Calculated properties

compound & symmetry & theory & work function [eV] \\
\hline
(201) Al$_{8}$Fe$_{3}$ surface & #15 & r2SCAN+rVV10 & 4.47 \\
(110) Ga$_{5}$Mn$_{2}$ surface & #127 & r2SCAN & 4.41 \\
(301) Cr$_{8}$V surface & #139 & r2SCAN & 4.60 \\
(011) AlCu$_{2}$La$_{2}$ surface & #71 & r2SCAN & 2.45 \\